Computed values

Ni(111) with adsorbed Si2H6 and no other surface species or termination layer (coverage 1.20 per nm², intact) was studied in r2SCAN+rVV10 (remark: partly dissociated, with a bond stretched by over 18%; at best metastable, as a reacted form is lower in r2SCAN+rVV10), where its shortest bond from adsorbate Si to surface Ni equals 2.18 Å, its shortest bond from adsorbate H to surface Ni equals 1.55 Å, its largest change in silicon-silicon bond length on adsorption equals 0.583 Å and its largest-magnitude change in Si-H bond length on adsorption (signed) equals 0.266 Å.
SiCl2 adsorbed on bare NiAl(110) (coverage 1.08 per nm², intact) was studied in rev-vdW-DF2, where its shortest bond from adsorbate Si to surface Ni equals 2.26 Å.
Within rev-vdW-DF2, SiCH3 adsorbed on Si-terminated NiSi2(111) is found to have a shortest Si–Ni bond length between adsorbate and surface of 2.36 Å, a nearest-neighbour distance from adsorbate Si to surface Si of 2.45 Å, a r(C–H) within the adsorbate of 1.10 Å and a r(C–Si) within the adsorbate of 1.89 Å.
SiH3(NMe2) adsorbed on bare NiSi(010), in the setting Pnma, whose b is the shortest axis (coverage 0.89 per nm², intact) was studied in rev-vdW-DF2 (remark: may include a relaxation of the slab itself; the thin slab distorts; the surface is metastable, as it has a lower form), where its shortest bond from adsorbate Si to surface Ni equals 2.23 Å.
SiH3N(CH3)2 adsorbed on Ni-terminated δ-Ni2Si(100) (axes b < a < c) precovered with 1.3 iPr-amd per nm² (1.57 nm² cell, iPr-amd: N,N'-diisopropylacetamidinate) was studied in rev-vdW-DF2 (remark: the surface itself rearranges; the layer rearranges into a higher form than its reference, and a lower one may exist), where its shortest Si–Ni bond length between adsorbate and surface equals 2.31 Å, its shortest H–Ni bond length between adsorbate and surface equals 1.51 Å, its maximum C–N bond distance in the adsorbate equals 1.46 Å, its r(N–Si) within the adsorbate equals 1.75 Å and its maximum Si–H bond distance in the adsorbate equals 1.82 Å.